CaF2 (Fm-3m, No. 225), H_i-V_F, 0 charge state, T_d symmetry by r2SCAN meta-GGA (remark: the H fills the vacancy) -> mean H–Ca distance (defect H to 4 Ca neighbours) 2.356 Å, total magnetic moment (spin contribution) 0 Bohr magnetons